Calculated properties

compound & space group & case & theory & atomic volume [Å3/atom] \\
\hline
HfNbMo$_2$C$_2$ & P3m1 & - & DFT (r2SCAN) & 13.7 \\
Ag$_2$PbGeO$_4$ & P-3m1 & P = 4 GPa & DFT (LDA) & 14.0 \\
NaYGe$_2$O$_6$ & P4/mmm & P = 4 GPa & DFT (PBEsol) & 10.3 \\
SrZnH$_2$F$_2$ & Cmmm & - & DFT (PBEsol) & 14.4 \\